According to r2SCAN+SOC, Sc2TeSe3 (space group P1) (-4.5% biaxial strain in the (010) plane) has a volume of 25 Å³/atom.

At the PET-OMat-S (machine-learned potential) level, Tl2HSBr (space group P4mm) (on the lattice of Tl2HSI) (remark: without LO-TO splitting) shows a highest zone-center phonon frequency of 2601 cm-1.

According to HSE06+D3(BJ), C2ClNO (space group P-1) (at 6 GPa) has a lowest optical phonon at the zone centre (negative if imaginary) of 105.5 cm⁻¹.

At the PBEsol level, SrCsAs (space group P4/nmm, tetragonal) shows an elastic Debye temperature of 138.8 K.